{"formula": "hexagonal Y₃Mg₃RhGa₂", "sg": "P6̄2m", "xc": "DFT-r2SCAN", "modulus of rigidity (G) [GPa]": 38.3, "Young's modulus E [GPa]": 96.9, "Poisson's ratio ν": 0.27, "density [g/cc]": 4.88, "bulk modulus [GPa]": 69.4, "universal anisotropy": 0.65}
{"formula": "orthorhombic TiTa₂Ge₆", "sg": "C222", "xc": "DFT-r2SCAN", "modulus of rigidity (G) [GPa]": 116, "Young's modulus E [GPa]": 278, "Poisson's ratio ν": 0.20, "density [g/cc]": 9.81, "bulk modulus [GPa]": 151, "universal anisotropy": 0.10}